Calculated properties

- BaAlGeF (P4/nmm), (101) surface: r²SCAN work function 3.7 eV
- Zr4Al2S (C2/m), (31-1) surface: r²SCAN work function 3.9 eV
- Sn₃NiCa₃ (C2/m, monoclinic), (201̄) slab, no spin: LDA work function 3.0 eV
- Hägg carbide (Fe₅C₂), (111̄) slab: r²SCAN work function 4.3 eV
- Ru₂TaSc (Fm3̄m, cubic), (211) slab: PBEsol work function 3.7 eV
- TlTh₂ (I4/mcm, tetragonal), (332) slab: r²SCAN work function 3.5 eV
- HfVMo (Imma), (211) surface: r²SCAN work function 3.9 eV
- Li2Ca2Cu15 (R-3m), (10-11) surface: r²SCAN work function 3.7 eV
- Pt5Au4 (I4/mmm), (411) surface: r²SCAN work function 5.5 eV
- Pd₂Na₂Sb (C2/c, monoclinic), (111) slab: r²SCAN work function 3.3 eV
- Al₅RuMn₄ (Pmmm, orthorhombic), (013) slab: r²SCAN work function 4.2 eV
- Co₅Mg₂B₄ (Fmmm, orthorhombic), (130) slab: r²SCAN work function 4.0 eV
- Ru₃Co₄ (I4/mmm, tetragonal), (105) slab: r²SCAN work function 4.8 eV
- Ga₂Pd₂Ca₃ (Pbcm, orthorhombic), (110) slab: r²SCAN work function 3.1 eV
- Ta4W (I4/m), (210) surface: PBEsol work function 4.5 eV
- Pd2InAs (P21/c), (011) surface: r²SCAN work function 4.5 eV